Formula & Case & Functional & Remark & E$_{t}$ − E$_{v}$ (+1/0), Si [eV] \\
\hline
O vacancy near the interface of SiO2 on Si(001) under 1.5% biaxial tension & 2.7 Å into the amorphous SiO2 from interface 1, at a site bonded to 2 Si & HISS & one site in one model; one charge is only metastable; the same calculation in HSE06 missed its lab check & -3.02 \\